Computed values

compound	symmetry	case	method	remark	result
moncheite (PtTe2)	-	+0.5% [11-20] uniaxial strain	HSE12+SOC	-	N(E) within ~0.2 eV of EF 0.293 states/eV per atom; average Fermi velocity 4.968 10⁵ m/s; E_strain 0.296 meV/atom; axial stress under uniaxial loading (tensile positive) 0.547 GPa
Zr2GeC	No. 166	-	DFT-LDA	-	N(E) within ~0.2 eV of EF 0.396 states/eV per atom; average Fermi velocity 5.232 10⁵ m/s
ZnNiLu2Si2	No. 25	-	HSE06 hybrid DFT	-	N(E) within ~0.2 eV of EF 0.417 states/eV per atom
TiHf3B4	Pmm2	-	HSE06 hybrid DFT	-	N(E) within ~0.2 eV of EF 0.356 states/eV per atom; G_VRH 185.7 GPa; E_Hill 429.5 GPa; Hill-averaged Poisson ratio 0.156; aggregate compressional wave velocity VP 6.580 km s⁻¹; speed of sound (shear waves, polycrystal) 4.200 km s⁻¹
AlTi6Sb2	No. 189	-	r2SCAN+SOC	-	N(E) within ~0.2 eV of EF 0.430 states/eV per atom
ordered Ti0.5Zr0.5Se2	No. 164	-	rev-vdW-DF2	-	N(E) within ~0.2 eV of EF 0.220 states/eV per atom
CuTiSiP	No. 129	lattice fixed to that of ZrCuSiP	r2SCAN meta-GGA	-	N(E) within ~0.2 eV of EF 0.245 states/eV per atom
Al4PtGe	No. 123	-	r2SCAN meta-GGA	-	N(E) within ~0.2 eV of EF 0.202 states/eV per atom; orientationally averaged unscreened plasma frequency 4.176 eV; unscreened plasma energy in the basal plane 4.250 eV; intraband plasma energy for polarisation parallel to the c axis 4.023 eV; ρ0λ averaged over transport directions 25.05 10⁻¹⁶ Ω m²; (ρλ)_ab 24.21 10⁻¹⁶ Ω m²
Ni3CoTa2	No. 166	-	r2SCAN-L	-	N(E) within ~0.2 eV of EF 1.276 states/eV per atom
Rh2CoTi3	No. 123	-	rev-vdW-DF2+SOC	-	N(E) within ~0.2 eV of EF 1.211 states/eV per atom; highest spin magnetic moment among all atomic sites 0.722 Bohr magnetons; largest single-atom μ_orb (magnitude) 0.034 Bohr magnetons
TaZr2C2N	No. 139	-	GGA-PBEsol	-	N(E) within ~0.2 eV of EF 0.285 states/eV per atom; G_VRH 189.8 GPa; E_Hill 462.4 GPa; elastic stiffness constant C11 489.3 GPa; elastic stiffness constant C12 194.0 GPa; elastic stiffness constant C13 117.9 GPa
Y3SbTe2	No. 71	-	BEEF-vdW	-	N(E) within ~0.2 eV of EF 0.505 states/eV per atom
ScNb2Al	P4/mmm	-	GGA-PBEsol	doubtful: the average over energy may be far from the value at the Fermi level itself, and can even change the other way	N(E) within ~0.2 eV of EF 0.742 states/eV per atom
SnTi5	No. 65	-	DFT-LDA	-	N(E) within ~0.2 eV of EF 1.241 states/eV per atom
PtCoW2	No. 25	-	HSE06 hybrid DFT	-	N(E) within ~0.2 eV of EF 0.406 states/eV per atom; average Fermi velocity 6.231 10⁵ m/s
ErPtBi	F-43m	-	WC	doubtful: the run may have ended in a false, metastable or unconverged electronic or spin state	N(E) within ~0.2 eV of EF 6.061 states/eV per atom; average Fermi velocity 0.379 10⁵ m/s; spin polarisation in the vicinity of the Fermi level -94.40 %; highest spin magnetic moment among all atomic sites 2.572 Bohr magnetons
Cd3N2	No. 164	lattice fixed to that of Ca3N2	optB88-vdW	-	N(E) within ~0.2 eV of EF 0.121 states/eV per atom
La2Cu3Si	Pmm2	-	HSE06 hybrid DFT	-	N(E) within ~0.2 eV of EF 0.487 states/eV per atom
Cu3Au-type MgPt3	-	-	vdW-DF2	doubtful	N(E) within ~0.2 eV of EF 1.064 states/eV per atom; average Fermi velocity 3.738 10⁵ m/s
FeGa	Pm-3m	-	DFT-LDA	-	N(E) within ~0.2 eV of EF 1.147 states/eV per atom; average Fermi velocity 2.919 10⁵ m/s; spin polarisation in the vicinity of the Fermi level -66.88 %; G_VRH 100.3 GPa; E_Hill 261.1 GPa; elastic stiffness constant C11 295.5 GPa
NiV4	No. 12	biaxially strained by +1.5% in the (001) plane	GGA-PBEsol	-	N(E) within ~0.2 eV of EF 1.069 states/eV per atom; E_strain 4.701 meV/atom; average in-plane stress (tensile positive) 4.421 GPa
Cd3SeTe2	No. 71	-	GGA-PBEsol	-	N(E) within ~0.2 eV of EF 0.348 states/eV per atom
EuLaPd2Sb2	P-3m1	-	r2SCAN meta-GGA	-	N(E) within ~0.2 eV of EF 1.417 states/eV per atom; spin polarisation in the vicinity of the Fermi level 82.68 %; G_VRH 28.60 GPa; E_Hill 75.90 GPa; elastic stiffness constant C11 142.3 GPa; elastic stiffness constant C12 98.15 GPa
AgSr	No. 221	lattice fixed to that of SrMg	r2SCAN+D3(BJ)+SOC	-	N(E) within ~0.2 eV of EF 0.901 states/eV per atom; average Fermi velocity 5.572 10⁵ m/s
InCu4Sc	No. 216	+0.8% [001] uniaxial strain	BLYP	-	N(E) within ~0.2 eV of EF 0.147 states/eV per atom; E_strain 0.280 meV/atom; axial stress under uniaxial loading (tensile positive) 0.744 GPa
ordered Ba0.75Ca0.25	No. 123	lattice fixed to that of Ba3Sr	GGA-PBEsol	doubtful: the average over energy may be far from the value at the Fermi level itself, and can even change the other way	N(E) within ~0.2 eV of EF 1.514 states/eV per atom
MoAs2	C2/m	+1.6% biaxial strain in the (001) plane	HISS	-	N(E) within ~0.2 eV of EF 0.179 states/eV per atom; E_strain 8.928 meV/atom; average in-plane stress (tensile positive) 5.367 GPa
ordered InP0.25Sb0.75	No. 160	(0001) in-plane biaxial strain of -4.5%, no out-of-plane cell relaxation	HSE06 hybrid DFT	-	N(E) within ~0.2 eV of EF 0.022 states/eV per atom; E_strain 53.20 meV/atom; average in-plane stress (tensile positive) -6.397 GPa
AlGa2PSb2	No. 156	-	WC	-	N(E) within ~0.2 eV of EF 0.044 states/eV per atom
CdNi6Ta	No. 123	-	GGA-PBEsol	-	N(E) within ~0.2 eV of EF 0.872 states/eV per atom; G_VRH 88.81 GPa; E_Hill 232.8 GPa; elastic stiffness constant C11 281.5 GPa; elastic stiffness constant C12 170.6 GPa; elastic stiffness constant C13 166.5 GPa
Al3CoAg2	No. 123	lattice fixed to that of Ir2CoAl3	r2SCAN meta-GGA	-	N(E) within ~0.2 eV of EF 0.399 states/eV per atom
Zr2Hf3Sc	No. 189	-	optB88-vdW	-	N(E) within ~0.2 eV of EF 0.694 states/eV per atom